First-principles data

At the r²SCAN level, boron at the sigma-3 (110) CSL twist boundary of body-centred cubic W (optimal segregation site, A = 0.85 nm² per solute atom) shows a nearest W neighbor distance of the B solute of 2.08 angstrom, a QTAIM charge of the B solute of -1.29 e and a Voronoi atomic volume of segregated B of 9.8 Å³.